Calculated properties

At the r2SCAN+U+rVV10 level, Ag2MoO4 (Fd-3m) shows a net moment of 0.0 μB/atom.
At the DFT-r2SCAN level, LiCd3 (P63/mmc) shows a net moment of 0.0 μB/atom.
At the DFT-r2SCAN level, MnAm2N3 (Immm) shows a net moment of 1.3 μB/atom.
At the DFT-r2SCAN level, Gd2Co2Hg (Cmmm) shows a net moment of 2.5 μB/atom.
At the DFT-r2SCAN level, CoSc7W12O48 (P1) shows a net moment of 0.0 μB/atom.
According to optB86b-vdW, Ca2Cu (Pnma) has a net moment of 0.0 μB/atom.
According to r2SCAN+U, NaCa8SmTi10Si10O50 (P1) (remark: 4f moments left out) has a net moment of 0.0 μB/atom.
At the r2SCANh level, Mg4Hg3SnSi8P16 (I-4) shows a net moment of 0.0 μB/atom.
According to DFT-r2SCAN, Ga7BN8 (Cm) has a net moment of 0.0 μB/atom.
According to r2SCAN+D4, GaB15Se16 (Cm) has a net moment of 0.0 μB/atom.
According to rev-vdW-DF2, SrAcRh (R-3m) has a net moment of 0.0 μB/atom.
At the r2SCAN+U level, InVO2 (C2/m) (remark: the magnetic order is undecided) shows a net moment of 0.0 μB/atom.
At the DFT-r2SCAN level, CdIn4As4Se (Cm) shows a net moment of 0.0 μB/atom.
According to DFT-r2SCAN, Ga2AsS (P4/mmm) has a net moment of 0.0 μB/atom.
According to DFT-r2SCAN, Ba2Ca4Co6I3 (P-6m2) (remark: the magnetic order is undecided) has a net moment of 0.2 μB/atom.
At the r2SCAN+rVV10 level, Bi2Si3O9 (P63/m) shows a net moment of 0.0 μB/atom.
At the r2SCAN+rVV10 level, ordered CdSe0.8S0.2 (Cmc21) shows a net moment of 0.0 μB/atom.
At the DFT-HSE06 level, weberite-type La3TaO7 (Cmcm) shows a net moment of 0.0 μB/atom.
At the r2SCAN+rVV10 level, ordered Mg0.25Cd0.25Zn0.5S (Pc) shows a net moment of 0.0 μB/atom.
According to DFT-r2SCAN, NdCo2Ge2 (I4/mmm) (remark: 4f moments left out) has a net moment of 0.0 μB/atom.
According to DFT-PBEsol, dibarium titanate (P21/c) has a net moment of 0.0 μB/atom.
According to DFT-HSE06, lithium tetrathioantimonate (Pmn21) has a net moment of 0.0 μB/atom.
According to DFT-r2SCAN, Nb3Te4 (P63/m) has a net moment of 0.0 μB/atom.
At the rev-vdW-DF2 level, Zr8Mo15O60(SeO4) (Cm) shows a net moment of 0.0 μB/atom.